Simulation summary

GaEt3 adsorbed on α-quartz SiO2(0001) with 9.7 geminal silanols per nm² (coverage 0.70 per nm², intact) was studied in r2SCAN+rVV10, where its deformation energy of the surface equals 0.08 eV, its deformation energy of the adsorbate equals 0.10 eV, its interaction energy of the deformed adsorbate and surface equals -1.10 eV and its nonlocal dispersion term of the adsorption energy equals -0.50 eV.
Within ωB97M-V/SMD//B3LYP-D4, the 1st TS for Si-Ge cleavage with HF2⁻(aq) as the etching species and the SiH2(OH)-GeH3 cluster standing in for SiGe (3 further explicit waters, etchant at 1 mol/L, associative path; at this point: Si-F forms and 2 H transfers) is found to have a Si-Ge Wiberg bond order (bond to the leaving group) of 0.95, an intrinsic atomic orbital charge on the central Si of 0.90 e, an intrinsic atomic orbital charge on the leaving Ge of 0.17 e and a Si-F Wiberg bond order (forming bond) of 0.14.
Within rev-vdW-DF2//r2SCAN+rVV10, the reaction Zn(tfac)* + Htfac(g) → Zn(tfac)2* + H* (on O) (tfac = trifluoroacetylacetonate) at a top Zn atom (originally bonded to 3 O) on bare wurtzite ZnO(10-10) (1.34 nm² cell) (remark: not checked against measurements; a state may be metastable; crowded by its periodic images) is found to have a reaction energy of the ligand's uptake of -1.35 eV.
Within r2SCAN meta-GGA, an O atom (neighbours Zn at 1.83 Å (which has 3 O), Ga at 1.84 Å (4 O), In at 2.15 Å (6 O); 3.07 Å from the defect) at an O vacancy (charge +2; the missing O was bonded to 1 Ga and 3 Zn; nearest metals Ga at 2.3 Å, Zn at 2.6 Å, Zn at 3.1 Å, Zn at 3.5 Å and Ga at 3.6 Å) in low-density amorphous InGaZnO4 (5.53 g/cm³) (remark: not checked against measurements; a learned potential made the glass; without the cell's charged background, about 0.2 eV higher per unit of positive charge; with the core hole its sign may differ) is found to have an initial-state O 1s binding-energy shift (relative to its element's mean in the defect-free film) of -0.15 eV and an initial-state O 1s binding-energy shift (relative to the same atom without the defect) of -0.91 eV.
Within ωB97M-V/SMD//B3LYP-D4 with 12 explicit outer waters, [Ru(C2H8N2)2(H2O)2]3+ in water (octahedral, doublet, ligand bound by 4 amine N; ligand, in any protonation state: ethylenediamine) is found to have a total intrinsic atomic orbital charge on the outer waters of 0.49 e.
Within a collision-limit estimate on ωB97M(2)//PBE0-D3(BJ), the gas-phase reaction InMe3(OH2) → InMe3 + H2O (remark: not checked against measurements) is found to have a log10 of an upper bound on the high-pressure rate constant in s⁻¹ (200 °C) of 12.1 and a log10 of an upper bound on the high-pressure rate constant in s⁻¹ (300 °C) of 12.8.
C replacing Al in AlN (charge +2, spin 1/2, about Cs symmetry, nucleus: Al with 4 N at 1.89 to 1.90 Å, 4.61 Å from the atom with the most spin, mean of 2 alike) was studied in r2SCAN on HSE06 geometries (remark: the isotropic part lacks core polarization), where its isotropic ²⁷Al hyperfine coupling a equals 5.28 MHz and its axial ²⁷Al hyperfine coupling b (A∥ = a + 2b) equals 1.31 MHz.
The reaction PH3(g) → PH2* + H* (dissociative adsorption; PH2 goes to the Si atom and H to the Ge atom) at the two atoms of one dimer (bare Si and bare Ge) on clean Si0.75Ge0.25(001)-2×1, strained to the lattice of Si (−1.0%) (2.36 nm² cell) was studied in transition-state theory on rev-vdW-DF2//r2SCAN+rVV10 (remark: r2SCAN+rVV10 missed its lab check on barriers; one random arrangement of the alloy), where its log10 of the rate of crossing the barrier in s⁻¹ (from the gas at 1 Torr, per free site, 400 °C) equals 3.6, its log10 of the rate of crossing the barrier in s⁻¹ (from the gas at 1 Torr, per free site, 600 °C) equals 3.3, its log10 of the rate of crossing the barrier in s⁻¹ (from the gas at 1 Torr, per free site, 800 °C) equals 3.2, its log10 of the rate of crossing the barrier in s⁻¹ (from the gas at 1 Torr, per free site, 1000 °C) equals 3.1, its log10 of the rate constant of crossing the barrier in s⁻¹ (from the adsorbed state, 400 °C) equals 6.5 and its log10 of the rate constant of crossing the barrier in s⁻¹ (from the adsorbed state, 600 °C) equals 7.9.
the gas-phase reaction Si(NMe2)(OH)3 → Si(OH)3 + NMe2 was studied in PBE0-D3(BJ), where its Si-N distance to the leaving ligand in the reactant equals 1.697 Å, its total Wiberg-Mayer bond order to the leaving ligand equals 0.84, its relaxed force constant of the bond that breaks equals 446 N/m, its Bader charge on the leaving ligand in the reactant equals -0.77 e and its electronic dissociation energy to unrelaxed fragments equals 425 kJ/mol.
Si replacing O in bixbyite In2O3 (Ia-3) was studied in r2SCAN meta-GGA, where its Bader charge of the Si atom (defect charge +6) equals 3.30 e and its Bader charge of the Si atom (defect charge +4) equals 3.29 e.
Within PBEsol + Boltzmann transport with a constant mean free path, Zr5Sn3S (P63/mcm) (after r2SCAN structural relaxation) (remark: not checked against measurements) is found to have a transverse orbital magnetoresistance Δρ/ρ (averaged over three axes, with field times mean free path at 100 T nm) of 2.6 %, a transverse orbital magnetoresistance Δρ/ρ (averaged over three axes, with field times mean free path at 1000 T nm) of 55 %, a longitudinal orbital magnetoresistance Δρ/ρ (averaged over three axes, with field times mean free path at 100 T nm) of 1.4 % and a longitudinal orbital magnetoresistance Δρ/ρ (averaged over three axes, with field times mean free path at 1000 T nm) of 25 %.
A Ga atom (neighbours O at 1.84, 1.89, 1.93, 2.03 and 2.07 Å; nearest metal Ga at 2.91 Å; 5.22 Å from the defect) at an O vacancy (charge +1; the missing O was bonded to 3 Ga; nearest metals Ga at 1.9 Å, Ga at 2.2 Å, Ga at 2.6 Å, Ga at 2.7 Å and Ga at 2.9 Å) in amorphous Ga2O3 was studied in LAK on r2SCAN geometries (remark: a learned potential made the glass; this form is never the stable one in HSE06), where its net s spin on the atom (in its PAW sphere) equals 0.002 electrons, its net p spin on the atom (in its PAW sphere) equals 0.001 electrons and its net d spin on the atom (in its PAW sphere) equals 0.001 electrons.
the gas-phase dissociative ionization e⁻ + RhMeF → RhF + CH3⁺ + 2 e⁻ was studied in CCSD(T)//ωB97X-D3(BJ) (remark: not checked against measurements), where its thermochemical threshold energy at 0 K equals 12.06 eV.
Within CCSD(T)//ωB97X-D3(BJ), the electron-induced heterolytic cleavage ZrClBr → ZrCl⁺ + Br⁻ in the gas phase (remark: not checked against measurements) is found to have a thermochemical threshold energy at 0 K of 8.00 eV.
The reaction Al(NMe2)3* → Al vacancy + Al(NMe2)3(g) at a top Al atom (originally bonded to 5 F) on α-AlF3(01-12) at its fivefold site (1.92 nm² cell) was studied in HSE06-D3(BJ)//r2SCAN+rVV10 (remark: not checked against measurements; a state may be metastable), where its desorption energy of the etch product equals 4.13 eV.
Ge replacing C in 3C-SiC (F-43m) (q = +2, S = 2/2, without phonon–carrier scattering, n_def = 1×10²⁰ cm⁻³) was studied in PBEsol (partly with r2SCAN force constants) + T-matrix and Boltzmann transport (remark: the same calculation in r2SCAN missed its lab check on dopants that give free carriers; the defect's scattering is probably a little low; leaves out scattering by the defect's spin or reorientation; may not be converged in the phonon mesh; rough, as its electronic state depends on the k-points), where its lattice thermal conductivity at 300 K (with only the defect's force-constant change) equals 230 W/(m K).